When triclinic NH4Sb(PO4)F·H2O (P-1, no. 2) is calculated with HSE06 hybrid DFT, the calculated min. direct gap is 5.64 eV, the calculated band gap with SOC is 5.41 eV and the calculated min. direct gap (incl. SOC) is 5.59 eV.
When tetragonal NbSnZr (I4/mmm, no. 139) is calculated with r2SCAN meta-GGA, the formation energy from the elements is -0.47 eV per atom.